DFT results

Pd₃Rh in Pm3̄m, no. 221, on the lattice of Pd3Ag; PBEsol (remark: doubtful); ⟨vF⟩ 2.458 10⁵ m/s
NiAs-type ScTe in P6₃/mmc, no. 194, +2% uniaxial strain along [1-100]; HISS (remark: doubtful); ⟨vF⟩ 5.002 10⁵ m/s
L12 Cu₃Pd; BEEF-vdW (remark: doubtful); ⟨vF⟩ 6.663 10⁵ m/s
AgIn2Sb in Cm; HSE06 (remark: doubtful); ⟨vF⟩ 9.180 10⁵ m/s
SeTeY₂ in R3m, no. 160, -1.5% uniaxial strain along [11-20]; PBEsol (remark: doubtful); ⟨vF⟩ 3.048 10⁵ m/s
trigonal BaSi₂, at 2 GPa; PBEsol (remark: doubtful); ⟨vF⟩ 5.832 10⁵ m/s
Sc2NiPd in P4/mmm; HSE06; ⟨vF⟩ 7.481 10⁵ m/s; VRH shear modulus G 42.34 GPa; polycrystalline Young's modulus (Hill) 113.1 GPa; elastic stiffness c11 161.4 GPa; elastic stiffness c12 94.40 GPa; elastic stiffness c13 84.09 GPa
In₂SbSe in P4/mmm, no. 123; r2SCAN (remark: doubtful); ⟨vF⟩ 9.955 10⁵ m/s
CaF₂Sr in R3̄m, no. 166; rSCAN (remark: doubtful); ⟨vF⟩ 2.852 10⁵ m/s
AgAlScZn in F4̄3m, no. 216, +2% biaxial strain in the (001) plane; PBEsol; ⟨vF⟩ 7.563 10⁵ m/s; ΔE vs. the undeformed cell 3.008 meV/atom; average in-plane normal stress (+ tensile, − compressive) 1.738 GPa
AgCu in Pm3̄m, no. 221; r2SCAN (remark: doubtful); ⟨vF⟩ 10.89 10⁵ m/s
AgCd in I4₁/amd, no. 141; PBEsol (remark: doubtful); ⟨vF⟩ 12.86 10⁵ m/s
In in Cmcm, no. 63; r2SCAN (remark: doubtful); ⟨vF⟩ 13.96 10⁵ m/s
Hf₂NZn in R3̄m, no. 166, +1.2% biaxial strain in the (0001) plane; MS-B86bl (remark: doubtful); ⟨vF⟩ 4.620 10⁵ m/s
Pt₃Rh in Pm3̄m, no. 221; BEEF-vdW (remark: doubtful); ⟨vF⟩ 2.857 10⁵ m/s
RbSi in P3m1, no. 156; rev-vdW-DF2 (remark: doubtful); ⟨vF⟩ 3.312 10⁵ m/s
ReRhZr₂ in P4/mmm, no. 123, on the lattice of Zr2FeRh; AM05 (remark: doubtful); ⟨vF⟩ 4.654 10⁵ m/s
FeSi in Pm-3m, -2% biaxial strain in the (110) plane; TM; ⟨vF⟩ 1.580 10⁵ m/s; ΔE vs. the undeformed cell 13.04 meV/atom; average in-plane normal stress (+ tensile, − compressive) -10.77 GPa
NbTaZn₂ in P4/mmm, no. 123; HSE12s (remark: doubtful); ⟨vF⟩ 7.042 10⁵ m/s
PtAg3 in Pm-3m, +3% uniaxial strain along [111]; HSE06 (remark: doubtful); ⟨vF⟩ 11.12 10⁵ m/s
Si₂TaZn in P4/mmm, no. 123, on the lattice of TaZnAl2; WC (remark: doubtful); ⟨vF⟩ 5.204 10⁵ m/s
AgAuSn2 in P4/mmm, on the lattice of AgInSn2; HSEsol (remark: doubtful); ⟨vF⟩ 9.242 10⁵ m/s
PdCuGa2 in P4/mmm, on the lattice of PdCuAl2; r2SCAN (remark: doubtful); ⟨vF⟩ 11.51 10⁵ m/s
GaInLaSn in Pmmm, no. 47; LDA (remark: doubtful); ⟨vF⟩ 5.936 10⁵ m/s